Calculated properties

* LiMn(AsO4)(CO3) [P21, #4]: r²SCAN+U electrons per atom (filled shells, As 4p) 1.1, band centre from the valence band top (filled shells, As 4p) -4.77 eV, electrons per atom (filled shells, O 2p) 4.9, band centre from the valence band top (filled shells, O 2p) -2.60 eV
* TlBa2MnCl8 [P-1]: r²SCAN+U+rVV10 nearest neighbours (Mn–Cl) 2.30 Å, nearest neighbours (Ba–Cl) 2.98 Å, nearest neighbours (Tl–Cl) 3.07 Å
* alluaudite-type NaCo3(HAsO4)2(AsO4): r²SCAN+U shifted to the HSE06 gap onset of direct absorption at 1 per μm 4.63 eV, calculated onset above band gap 0.69 eV, onset of direct absorption at 10 per μm 5.59 eV, direct absorption at 589 nm 0.00 per μm, efficiency of an ideal solar cell 0.5 μm thick by direct absorption 0.0 %
* Ta4Nb3Fe [P4/mmm, #123]: r²SCAN formation energy 0.01 eV per atom
* Mn2Co2Ir2AlSi [P-4m2, #115]: r²SCAN log moment slope with log volume 0.47, hydrostatic bulk modulus 223 GPa
* Ag2Ga3Sn [Cmcm]: r²SCAN field gradient Vzz (Ag) -2.94 ×10²¹ V/m², field gradient's asymmetry (Ag) 0.42, field gradient Vzz (Sn) -9.04 ×10²¹ V/m², field gradient's asymmetry (Sn) 0.09
* La2Au3Ga4Sn [P-4m2, #115]: r²SCAN states at the Fermi level per eV per atom of its element (Sn 5p) 0.18
* C18H20B2F6MnN12Sb [P-1, #2]: r²SCAN+rVV10 volume 9.9 Å³ per atom
* K2AgYBr6 [P21/c]: r²SCAN+rVV10 electrons per atom (filled shells, K 3p) 6.0, band centre from the valence band top (filled shells, K 3p) -12.32 eV, electrons per atom (filled shells, Ag 4d) 9.9, band centre from the valence band top (filled shells, Ag 4d) -1.80 eV, electrons per atom (filled shells, Y 4d) 1.7, electrons per atom (filled shells, Br 4p) 5.5
* Bi2GeO5 [Cmc21]: HSE06 calculated least direct gap 3.86 eV, calculated band gap with spin-orbit coupling 3.48 eV, calculated least direct gap with spin-orbit coupling 3.64 eV; vs expt.: Bi2GeO5 (orthorhombic, Cmc21): optical gap 3.35 eV (powder, nanostructure, from absorption edge near 370 nm, nanosheet microflowers, UV-vis diffuse reflectance)
* SrRuOsP2 [I-4m2, #119]: r²SCAN interband ε2 (3 eV) 12, interband ε2 (5 eV) 5.2
* Au2PoS [Cm, #8]: r²SCAN+rVV10 reflectance (450 nm) 48 %, reflectance (550 nm) 51 %, reflectance (633 nm) 51 %, reflectance (650 nm) 51 %
* SrAg2ZnAl [Imm2, #44]: r²SCAN plasma frequency 5.69 eV, rms Fermi velocity 8.45 ×10⁵ m/s, resistivity times mean free path 13.3 ×10⁻¹⁶ Ω m², lowest plasma frequency 4.49 eV, highest plasma frequency 6.53 eV, resistivity times mean free path along best axis 10.1 ×10⁻¹⁶ Ω m²
* K2BaAcF8 [I-4m2]: r²SCAN calculated band gap with spin-orbit coupling 0.00 eV
* MoFe3Ni12 [P4/mmm]: r²SCAN calculated band gap 0.00 eV
* HfTiTa2B4 [Pmm2]: r²SCAN plasma frequency 4.09 eV, rms Fermi velocity 4.15 ×10⁵ m/s, resistivity times mean free path 13.9 ×10⁻¹⁶ Ω m², lowest plasma frequency 2.78 eV, highest plasma frequency 5.69 eV, resistivity times mean free path along best axis 7.13 ×10⁻¹⁶ Ω m²